rev-vdW-DF2 predicts that an ordered monolayer of the carboxylic acid C11H5F17O2 (R-COOH → RCOO* + ½ H2, R = 1H,1H,2H,2H-perfluorodecyl) on clean θ-TaN(0001) (Ta-terminated) (molecular coverage 3.84 nm⁻², 2 per periodic cell) (remark: not checked against measurements; the uncoated surface has a lower, rebuilt form; a carboxylate has bent over, and binds through its carbon too) has a per-molecule reaction energy ΔE_r (from the uncoated surface and gaseous reactant, ΔE_r < 0 favorable) of -3.73 eV and a reaction energy per unit area relative to the uncoated surface and gas-phase molecules (negative = favorable) of -14.3 eV/nm².
r²SCAN+rVV10 on rev-vdW-DF2 geometries predicts that an ordered monolayer of the alkene C8H8 (C-H* + R-CH=CH2 → C-CH2CH2R*, R = phenyl) on H-saturated diamond(111) with a single H bonded to each surface C atom (molecular coverage 5.21 nm⁻², 2 per periodic cell) (remark: not checked against measurements) has a per-molecule reaction energy ΔE_r (from the uncoated surface and gaseous reactant, ΔE_r < 0 favorable) of -0.35 eV.
rev-vdW-DF2 predicts that an ordered monolayer of the thiol C11H25NS (R-SH → RS* + ½ H2, R = 11-aminoundecyl) on Ir(111) (clean surface) (molecular coverage 3.93 nm⁻², 1 per periodic cell) (remark: not checked against measurements; a thicker slab probably binds a little more strongly) has a per-molecule reaction energy ΔE_r (from the uncoated surface and gaseous reactant, ΔE_r < 0 favorable) of -2.75 eV and a reaction energy per unit area relative to the uncoated surface and gas-phase molecules (negative = favorable) of -10.8 eV/nm².
r²SCAN+rVV10 on rev-vdW-DF2 geometries gives an ordered monolayer of the phosphonic acid C18H39O3P (R-PO(OH)2 → RPO3H* + H*, R = octadecyl, H* on a surface anion) on pristine (10-10) face of GaN (molecular coverage 4.06 nm⁻², 2 per periodic cell) (remark: not checked against measurements; protons moved, so the layer isn't quite the equation's product) a per-molecule reaction energy ΔE_r (from the uncoated surface and gaseous reactant, ΔE_r < 0 favorable) of -6.01 eV.
rev-vdW-DF2 gives an ordered monolayer of the thiol C11H25NS (R-SH → RS* + ½ H2, R = 11-aminoundecyl) on bare Ta(110) (3.72 molecules per nm², 2 per cell) (remark: not checked against measurements) a per-molecule reaction energy ΔE_r (from the uncoated surface and gaseous reactant, ΔE_r < 0 favorable) of -3.76 eV, a reaction energy per unit area relative to the uncoated surface and gas-phase molecules (negative = favorable) of -14.0 eV/nm² and a WF of the uncoated surface of 5.06 eV.
BEEF-vdW on rev-vdW-DF2 geometries gives an ordered monolayer of the phosphonic acid C12H27O3P (R-PO(OH)2 → RPO3H* + ½ H2, R = dodecyl) on pristine (100) face of TiC (molecular coverage 3.57 nm⁻², 1 per periodic cell) (remark: not checked against measurements) a per-molecule reaction energy ΔE_r (from the uncoated surface and gaseous reactant, ΔE_r < 0 favorable) of -2.15 eV and a WF of the uncoated surface of 4.66 eV.
BEEF-vdW on rev-vdW-DF2 geometries gives an ordered monolayer of the aminosilane C22H49NSi (O-H* + R-SiMe2(NMe2) → O-SiMe2R* + HNMe2, R = octadecyl) on hydroxylated monoclinic ZrO2(-111), with 4.5 bridging OH per nm² (2.25 molecules per nm², 1 per cell) (remark: not checked against measurements; includes a rearrangement of the surface) a per-molecule reaction energy ΔE_r (from the uncoated surface and gaseous reactant, ΔE_r < 0 favorable) of -2.08 eV.
BEEF-vdW on rev-vdW-DF2 geometries predicts that an ordered monolayer of the thiol C11H22S (R-SH → RS* + H*, R = undec-10-enyl, H* on a surface anion) on clean wz-ZnO(10-10) surface (molecular coverage 2.98 nm⁻², 1 per periodic cell) (remark: not checked against measurements) has a per-molecule reaction energy ΔE_r (from the uncoated surface and gaseous reactant, ΔE_r < 0 favorable) of -2.28 eV.
rev-vdW-DF2 gives an ordered monolayer of the amine C4H11N (R-NH2 → RNH2*, R = butyl) on pristine (100) face of TiN (molecular coverage 3.74 nm⁻², 1 per periodic cell) (remark: not checked against measurements) a per-molecule reaction energy ΔE_r (from the uncoated surface and gaseous reactant, ΔE_r < 0 favorable) of -1.11 eV, a reaction energy per unit area relative to the uncoated surface and gas-phase molecules (negative = favorable) of -4.2 eV/nm² and a WF of the uncoated surface of 3.20 eV.
optB88-vdW on rev-vdW-DF2 geometries predicts that an ordered monolayer of the phosphonic acid C6H6F9O3P (R-PO(OH)2 → RPO3H* + H*, R = 1H,1H,2H,2H-perfluorohexyl, H* on a surface anion) on clean anatase TiO2(101) surface (molecular coverage 2.07 nm⁻², 2 per periodic cell) (remark: not checked against measurements) has a per-molecule reaction energy ΔE_r (from the uncoated surface and gaseous reactant, ΔE_r < 0 favorable) of -2.97 eV.
optB88-vdW on rev-vdW-DF2 geometries gives an ordered monolayer of the alcohol C18H38O (R-OH → RO* + ½ H2, R = octadecyl) on Rh(111) (clean surface) (molecular coverage 4.02 nm⁻², 1 per periodic cell) (remark: not checked against measurements) a per-molecule reaction energy ΔE_r (from the uncoated surface and gaseous reactant, ΔE_r < 0 favorable) of -2.50 eV.
BEEF-vdW on rev-vdW-DF2 geometries gives an ordered monolayer of the alkyne C8H6 (R-C≡CH → RCC* + ½ H2, R = phenyl) on Au(111) (clean surface) (molecular coverage 4.58 nm⁻², 2 per periodic cell) (remark: not checked against measurements; without the herringbone reconstruction) a per-molecule reaction energy ΔE_r (from the uncoated surface and gaseous reactant, ΔE_r < 0 favorable) of 0.29 eV and a WF of the uncoated surface of 5.38 eV.
r²SCAN+rVV10 on rev-vdW-DF2 geometries gives an ordered monolayer of the sulfonic acid C6H6O3S (R-SO3H → RSO3* + H*, R = phenyl, H* on a surface anion) on pristine (10-10) face of AlN (molecular coverage 4.32 nm⁻², 2 per periodic cell) (remark: not checked against measurements) a per-molecule reaction energy ΔE_r (from the uncoated surface and gaseous reactant, ΔE_r < 0 favorable) of -4.91 eV.
BEEF-vdW on rev-vdW-DF2 geometries gives an ordered monolayer of the thiol C18H38S (R-SH → RS* + H*, R = octadecyl, H* on a surface anion) on hexagonal La2O3, clean (0001) surface (molecular coverage 2.99 nm⁻², 2 per periodic cell) (remark: not checked against measurements; includes a rearrangement of the surface) a per-molecule reaction energy ΔE_r (from the uncoated surface and gaseous reactant, ΔE_r < 0 favorable) of -1.96 eV.
BEEF-vdW on rev-vdW-DF2 geometries gives an ordered monolayer of the sulfonic acid C18H38O3S (R-SO3H → RSO3* + ½ H2, R = octadecyl) on W(110) (clean surface) (molecular coverage 4.04 nm⁻², 2 per periodic cell) (remark: not checked against measurements) a per-molecule reaction energy ΔE_r (from the uncoated surface and gaseous reactant, ΔE_r < 0 favorable) of -3.11 eV and a WF of the uncoated surface of 5.07 eV.
BEEF-vdW on rev-vdW-DF2 geometries predicts that an ordered monolayer of the thiol C6H6S (R-SH → RS* + H*, R = phenyl, H* on a surface anion) on bare rutile SnO2(110) (2.33 molecules per nm², 1 per cell) (remark: not checked against measurements; sensitive to the slab's thickness) has a per-molecule reaction energy ΔE_r (from the uncoated surface and gaseous reactant, ΔE_r < 0 favorable) of -1.88 eV.
r²SCAN+rVV10 on rev-vdW-DF2 geometries predicts that an ordered monolayer of the phosphonic acid C10H6F17O3P (R-PO(OH)2 → RPO3H* + ½ H2, R = 1H,1H,2H,2H-perfluorodecyl) on bare WC(0001), ending in W (molecular coverage 2.73 nm⁻², 1 per periodic cell) (remark: not checked against measurements) has a per-molecule reaction energy ΔE_r (from the uncoated surface and gaseous reactant, ΔE_r < 0 favorable) of -3.38 eV and a WF of the uncoated surface of 5.15 eV.
rev-vdW-DF2 gives an ordered monolayer of the aminosilane C15H33NSi (O-H* + R-SiMe2(NMe2) → O-SiMe2R* + HNMe2, R = undec-10-enyl) on OH/NH-terminated β-Si3N4(0001) (6.0 and 6.0 nm⁻², respectively) (molecular coverage 2 nm⁻², 1 per periodic cell) (remark: not checked against measurements; the uncoated surface has a lower, rebuilt form) a per-molecule reaction energy ΔE_r (from the uncoated surface and gaseous reactant, ΔE_r < 0 favorable) of -1.51 eV and a reaction energy per unit area relative to the uncoated surface and gas-phase molecules (negative = favorable) of -3.0 eV/nm².
rev-vdW-DF2 predicts that an ordered monolayer of the phosphonic acid C8H19O3P (R-PO(OH)2 → RPO3H* + ½ H2, R = octyl) on bare tetragonal W2N(001), of the β-Mo2N type (3.64 molecules per nm², 2 per cell) (remark: not checked against measurements; the uncoated surface has a lower, rebuilt form) has a per-molecule reaction energy ΔE_r (from the uncoated surface and gaseous reactant, ΔE_r < 0 favorable) of -4.05 eV and a reaction energy per unit area relative to the uncoated surface and gas-phase molecules (negative = favorable) of -14.8 eV/nm².
r²SCAN+rVV10 on rev-vdW-DF2 geometries gives an ordered monolayer of the amine C18H39N (R-NH2 → RNH2*, R = octadecyl) on bare CoSi2(111), ending in a Si-Co-Si trilayer (molecular coverage 4.1 nm⁻², 2 per periodic cell) (remark: not checked against measurements; not every molecule is bonded to the surface) a per-molecule reaction energy ΔE_r (from the uncoated surface and gaseous reactant, ΔE_r < 0 favorable) of -2.28 eV.
BEEF-vdW on rev-vdW-DF2 geometries predicts that an ordered monolayer of the sulfonic acid C8H18O3S (R-SO3H → RSO3* + ½ H2, R = octyl) on pristine (110) face of NiAl (molecular coverage 4.33 nm⁻², 1 per periodic cell) (remark: not checked against measurements) has a per-molecule reaction energy ΔE_r (from the uncoated surface and gaseous reactant, ΔE_r < 0 favorable) of -2.18 eV and a WF of the uncoated surface of 4.93 eV.
rev-vdW-DF2 predicts that an ordered monolayer of the silanetriol C10H7F17O3Si (O-H* + R-Si(OH)3 → O-Si(OH)2R* + H2O, R = 1H,1H,2H,2H-perfluorodecyl) on 4H-SiC(0001):OH, with a 1:1 ratio of OH to top-layer Si atoms (molecular coverage 2.44 nm⁻², 1 per periodic cell) (remark: not checked against measurements; on the hexagonally stacked one of this polytype's two terraces; the silanes aren't cross-linked) has a per-molecule reaction energy ΔE_r (from the uncoated surface and gaseous reactant, ΔE_r < 0 favorable) of -1.35 eV and a reaction energy per unit area relative to the uncoated surface and gas-phase molecules (negative = favorable) of -3.3 eV/nm².
rev-vdW-DF2 predicts that an ordered monolayer of the phosphonic acid C11H26NO3P (R-PO(OH)2 → RPO3H* + ½ H2, R = 11-aminoundecyl) on Al(111) (clean surface) (molecular coverage 4.15 nm⁻², 2 per periodic cell) (remark: not checked against measurements; a thicker slab binds a little more weakly) has a per-molecule reaction energy ΔE_r (from the uncoated surface and gaseous reactant, ΔE_r < 0 favorable) of -3.42 eV and a reaction energy per unit area relative to the uncoated surface and gas-phase molecules (negative = favorable) of -14.2 eV/nm².
rev-vdW-DF2 predicts that an ordered monolayer of the alkene C14H28 (Ge-H* + R-CH=CH2 → Ge-CH2CH2R*, R = dodecyl) on H-terminated Ge(111) (one H per surface Ge atom) (molecular coverage 4.81 nm⁻², 2 per periodic cell) (remark: not checked against measurements) has a per-molecule reaction energy ΔE_r (from the uncoated surface and gaseous reactant, ΔE_r < 0 favorable) of -2.31 eV and a reaction energy per unit area relative to the uncoated surface and gas-phase molecules (negative = favorable) of -11.1 eV/nm².
optB88-vdW on rev-vdW-DF2 geometries predicts that an ordered monolayer of the sulfonic acid C6H6O3S (R-SO3H → RSO3* + ½ H2, R = phenyl) on Ag(111) (clean surface) (molecular coverage 3.97 nm⁻², 2 per periodic cell) (remark: not checked against measurements) has a per-molecule reaction energy ΔE_r (from the uncoated surface and gaseous reactant, ΔE_r < 0 favorable) of -1.38 eV.
r²SCAN+rVV10 on rev-vdW-DF2 geometries predicts that an ordered monolayer of the alkyne C14H26 (R-C≡CH → RCC* + ½ H2, R = dodecyl) on Pt(111) (clean surface) (molecular coverage 5 nm⁻², 1 per periodic cell) (remark: not checked against measurements) has a per-molecule reaction energy ΔE_r (from the uncoated surface and gaseous reactant, ΔE_r < 0 favorable) of -2.46 eV and a WF of the uncoated surface of 5.84 eV.
optB88-vdW on rev-vdW-DF2 geometries predicts that an ordered monolayer of the thiol C8H18S (R-SH → RS* + ½ H2, R = octyl) on Re(0001) (clean surface) (molecular coverage 4.36 nm⁻², 2 per periodic cell) (remark: not checked against measurements) has a per-molecule reaction energy ΔE_r (from the uncoated surface and gaseous reactant, ΔE_r < 0 favorable) of -2.78 eV.